DFT results

[PBE+D3(BJ)] HfZrSSe3 (space group P3m1), neutral Se-on-S antisite, under +0.75% of biaxial strain in the (0001) plane, 24-atom cell, from the pure elements: formation energy = 0.5 eV
[r2SCAN+rVV10] tetragonal WO3 (space group P4/ncc, No. 130), H(i) (q = 0) center, 32-atom cell, W-rich growth conditions: formation energy = -0.3 eV
[PBE] spinel ZnIn2S4, Zn(In) (q = 0) center, 28-atom host supercell, chemical potentials taken from the elemental phases: formation energy = 1.3 eV
[rev-vdW-DF2] TaWSSe3 (space group P3m1, No. 156), V(S) (q = 0) center, 24-atom host supercell, chemical potentials taken from the elemental phases: formation energy = 3.3 eV
[r2SCAN] Cu2O (space group Pn-3m, No. 224), V(O) (q = 0) center, 24-atom cell, O-rich growth conditions: formation energy = 2.5 eV
[PBE] HfTi3O8 (space group P2, No. 3), V(Ti) (q = 0) center (site 1 of 3), 24-atom host supercell, chemical potentials taken from the elemental phases (remark: doubtful: it includes the strain energy of another functional's geometry): formation energy = 15.2 eV
[PET-OMat-S (machine-learned potential)] Si4Ge3Sn (space group P3m1, No. 156), Ge(Si) (q = 0) center (next to 4 Ge), 32-atom host supercell, chemical potentials taken from the elemental phases: formation energy = -0.1 eV
[r2SCAN] Li2TaNbO6 (space group R3, No. 146), Li(i) (q = 0) center, 40-atom host supercell, chemical potentials taken from the elemental phases: formation energy = -0.4 eV
[PET-OMat-S+D3(BJ) (machine-learned potential)] MgZn2Te3 (space group Imm2), neutral Mg vacancy, 30-atom cell, from the pure elements: formation energy = 3.1 eV
[PBEsol] zincblende GaAs, V(Ga) (q = 0) center, 32-atom cell, Ga-rich growth conditions: formation energy = 3.4 eV
[PBEsol] WSiC2 (space group P63mc, No. 186), V(W) (q = 0) center, 32-atom host supercell, chemical potentials taken from the elemental phases: formation energy = 2.6 eV
[MACE-MPA-0 (machine-learned potential)] Hf3ZrO8 (space group Amm2), neutral Zr-on-Hf antisite (site 2 of 2), 24-atom cell, from the pure elements: formation energy = 0.6 eV
[PET-OMAD-S (machine-learned potential)] rocksalt HfN, C(i) (q = 0) center, 32-atom cell, Hf-rich growth conditions: formation energy = 4.5 eV
[PBEsol] Co2Ni2Si7Ge (space group Fmm2), neutral B interstitial, 24-atom cell, from the pure elements (remark: doubtful: it includes the strain energy of another functional's geometry): formation energy = 3.0 eV
[LDA] Ge3Si3N8 (space group P-6, No. 174), V(N) (q = 0) center (next to 3 Si), 28-atom host supercell, chemical potentials taken from the elemental phases (remark: doubtful: it includes the strain energy of another functional's geometry): formation energy = 6.2 eV
[r2SCAN] Ga3Te2Se, Ga(Te) (q = 0) center (site 1 of 4) in a sheet, 36-atom host supercell, chemical potentials taken from the elemental phases (remark: doubtful: it includes the strain energy of another functional's geometry): formation energy = 2.4 eV
[SevenNet-0 (machine-learned potential)] ScGaN2 (space group Cm), neutral O interstitial, under +1% of biaxial strain in the (11-20) plane, 32-atom cell, from the pure elements: formation energy = -0.3 eV
[LDA] SnGe7 (space group Pmm2, No. 25), Sn(Ge) (q = 0) center (site 3 of 7), 32-atom cell, Sn-rich growth conditions (remark: doubtful: it includes the strain energy of another functional's geometry): formation energy = 0.0 eV
[r2SCAN+D4] Cd3SSeTe (space group P3m1, No. 156), Cd(i) (q = 0) center, -1.5% biaxial strain in the (0001) plane of the ordered structure, 24-atom supercell, referenced to the pure elements (remark: doubtful: it includes the strain energy of another functional's geometry): formation energy = 2.3 eV
[PBE] NbN (space group Amm2, No. 38), V(N) (q = 0) center, -0.75% biaxial (11-20) strain, 32-atom supercell, Nb-rich conditions: formation energy = 2.0 eV
[r2SCAN] A15 Nb3Ga (space group Pm-3n), neutral Ga vacancy, 32-atom cell, Nb-rich: formation energy = 3.0 eV
[PET-OMat-S (machine-learned potential)] ScAl3N4 (space group Pm-3m, No. 221), Al(Sc) (q = 0) center, 32-atom host supercell, chemical potentials taken from the elemental phases: formation energy = 0.0 eV
[r2SCAN+rVV10] 4H-Ge, V(Ge) (q = 0) center (site 2 of 2), 72-atom host supercell, chemical potentials taken from the elemental phases (remark: doubtful: it includes the strain energy of another functional's geometry): formation energy = 2.6 eV
[PET-MAD-S 1.6 (machine-learned potential)] Os (space group P63/mmc, No. 194), H(i) (q = 0) center, 36-atom host supercell, chemical potentials taken from the elemental phases: formation energy = 1.1 eV
[r2SCAN] AuCu3Sn4 (space group P2/m, No. 10), V(Au) (q = 0) center, 32-atom host supercell, chemical potentials taken from the elemental phases: formation energy = 0.9 eV
[PET-OMat-S (machine-learned potential)] Mg3ZnSe4 (space group R-3m, No. 166), V(Mg) (q = 0) center (site 1 of 2), 32-atom host supercell, chemical potentials taken from the elemental phases: formation energy = 3.6 eV
[PBE+D3(BJ)] Nb2S3Se (space group P3m1, No. 156), S(Se) (q = 0) center (site 1 of 2), 36-atom host supercell, chemical potentials taken from the elemental phases: formation energy = -0.5 eV
[rVV10] Pb2SnTiO6 (space group R3m, No. 160), Ti(Pb) (q = 0) center (site 2 of 2), 30-atom host supercell, chemical potentials taken from the elemental phases (remark: doubtful: it includes the strain energy of another functional's geometry): formation energy = -0.1 eV
[SevenNet-l3i5 (machine-learned potential)] Al3PAs2 (space group I-4m2), neutral P vacancy, 30-atom cell, from the pure elements: formation energy = 3.9 eV
[PBE] rutile-type VF2, H(i) (q = 0) center, +0.5% biaxial (001) strain, 24-atom supercell, F-rich conditions (remark: doubtful: it includes the strain energy of another functional's geometry): formation energy = 1.1 eV
[PBE] AlGa5Se6, V(Ga) (q = 0) center (site 3 of 3) in a sheet, 36-atom host supercell, chemical potentials taken from the elemental phases: formation energy = 2.5 eV
[r2SCAN] TaMoCo3Ni3 (space group Amm2, No. 38), Ta(Co) (q = 0) center (site 1 of 2), 32-atom host supercell, chemical potentials taken from the elemental phases (remark: doubtful: it includes the strain energy of another functional's geometry): formation energy = 1.3 eV